DFT results

With r2SCAN, we obtain for Ag<sub>2</sub>SiSe<sub>3</sub> (P2<sub>1</sub>/c, No. 14) (with the lattice vectors of Ag<sub>2</sub>SiS<sub>3</sub>) (remark: without LO-TO splitting) a highest zone-center phonon of 492 cm⁻¹.

Calculations on L10 AuCu (uniaxial [110] strain of +1%) with r2SCAN yield a density of states within about 0.2 eV of the Fermi level of 0.289 states/eV per atom, a mean Fermi velocity of 10.01 10⁵ m/s, an energy relative to the unstrained cell of 0.363 meV/atom and a uniaxial stress, positive in tension of 0.728 GPa.

Calculations on Cs<sub>3</sub>La<sub>3</sub>TeS<sub>5</sub> (Cm, No. 8) with r2SCAN (remark: doubtful) yield an electron effective mass of 0.78 electron masses.

With BLYP, we obtain for NaIBr<sub>2</sub> (C2/m, No. 12) a volume of 42.1 Å³ per atom.